Sn substituting for Si at the (131) twin boundary in C54 TiSi2, most stable site, one solute atom per 0.73 nm², with a the shortest axis and c the longest / r²SCAN / distance from the Sn solute to the nearest Si atom: 2.65 Å / distance from the Sn solute to the nearest Ti atom: 2.70 Å / Bader charge of the tin solute: -0.16 e / Voronoi polyhedral volume of the Sn solute atom: 15.7 Å³